With r2SCAN, we obtain for an O atom (bonded to 1 In, 2 Ga and 1 Zn; 3.30 Å from the defect) at interstitial H (charge -1; as a hydroxyl; nearest metals Ga at 2.4 Å, Zn at 2.5 Å, In at 2.5 Å, Zn at 3.0 Å and In at 3.0 Å) in amorphous InGaZnO4 of low density (4.75 g/cm³) (remark: not checked against measurements; a learned potential made the glass; it may ionize in a larger cell; metals trap two of the electrons, and in HSE06 such forms are almost never as stable as charge +1; without the cell's charged background, about 0.2 eV higher per unit of positive charge; with the core hole its sign may differ) an initial-state O 1s core-level binding energy shift relative to the O average in the defect-free film of 0.60 eV and an initial-state chemical shift of the O 1s XPS binding energy from the same atom's defect-free value of -0.02 eV.